r²SCAN predicts that a germanium-for-bismuth substitution (next to 4 Bi and 4 La) in Bi2GaLa (P6/mmm) (1 in 24) has a DOS near EF (about ±0.4 eV) of 0.317 states/eV per atom.
GGA-PBEsol predicts that Ti substituting for Sn in α-Sn (Fd-3m) (1 in 32) has a DOS near EF (about ±0.4 eV) of 0.252 states/eV per atom.
SCAN+rVV10 gives a cadmium-for-tin substitution (10-fold site) in Sn3Pt2 (P6_3/mmc) (4.17% Cd) a DOS near EF (about ±0.4 eV) of 0.306 states/eV per atom.
HSE gives a cadmium-for-magnesium substitution (14-fold site) in CuAuRh2Mg4 (R-3m) (1 in 16) a DOS near EF (about ±0.4 eV) of 0.316 states/eV per atom.
GGA-PBEsol predicts that a neutral germanium monovacancy in MnCuYGe2 (I-4m2) (25-atom cell) has a DOS near EF (about ±0.4 eV) of 0.583 states/eV per atom, a spin polarization around the Fermi energy of -20.74 %, a cell spin magnetic moment of 17.18 μ_B and a max. atomic spin moment ms of 3.478 μ_B.
r²SCAN predicts that In2RuZr6 (P-62m) has a DOS near EF (about ±0.4 eV) of 1.048 states/eV per atom, a shear modulus (VRH average) of 44.59 GPa, an isotropic Young's modulus in the Voigt–Reuss–Hill (VRH) scheme of 117.3 GPa, a single-crystal elastic constant C11 of 164.8 GPa, a single-crystal elastic constant C12 of 88.86 GPa and a single-crystal elastic constant C13 of 71.95 GPa.
GAM gives Ni substituting for Zn in SrPtZn (P-6m2) (1 in 8) a DOS near EF (about ±0.4 eV) of 0.491 states/eV per atom.
rVV10 predicts that a selenium-for-tellurium substitution (next to 3 Ta) in TaHf2S4Te2 (P3m1) (1 in 8) has a DOS near EF (about ±0.4 eV) of 0.385 states/eV per atom.
HSE predicts that a zirconium-for-lanthanum substitution in LaYSbBi (R3m) (25% Zr) has a DOS near EF (about ±0.4 eV) of 0.222 states/eV per atom.
rVV10 predicts that a titanium-for-tantalum substitution (site 2 of 3) in 4Ha-tantalum diselenide (1 in 16) has a DOS near EF (about ±0.4 eV) of 0.675 states/eV per atom.
GGA-PBEsol predicts that a neutral N interstitial in Au5SiSb (P4/mmm) (28-atom cell) has a DOS near EF (about ±0.4 eV) of 0.298 states/eV per atom.
HSE gives Ni9Nb4Ti2 (Cm) a DOS near EF (about ±0.4 eV) of 0.627 states/eV per atom.
HSE predicts that neutral antisite zinc on the aluminum sublattice in AlZnFe2 (P4/mmm) (32-atom cell) has a DOS near EF (about ±0.4 eV) of 0.325 states/eV per atom, a spin polarization around the Fermi energy of -33.93 %, a cell spin magnetic moment of 44.79 μ_B and a max. atomic spin moment ms of 3.067 μ_B.
r2SCAN+SOC predicts that ZnY8P3Te4 (R-3m) has a DOS near EF (about ±0.4 eV) of 0.401 states/eV per atom.
HSE gives a neutral Mn-on-Pd antisite (site 1 of 5) in WMnPd14 (P4/mmm) (32-atom cell) a DOS near EF (about ±0.4 eV) of 0.584 states/eV per atom, a spin polarization around the Fermi energy of -12.23 %, a cell spin magnetic moment of 14.35 μ_B and a max. atomic spin moment ms of 4.519 μ_B.
LDA predicts that Ag5Cu3 (Pmm2) has a DOS near EF (about ±0.4 eV) of 0.275 states/eV per atom.